When bismuth-II is calculated with r2SCAN+rVV10, the E_f is 0.1 eV per atom.
We ran r2SCAN+rVV10 on ordered AlSb0.5P0.5 (I-42d, No. 122) and found that its cell volume per atom is 24 Å^3/atom.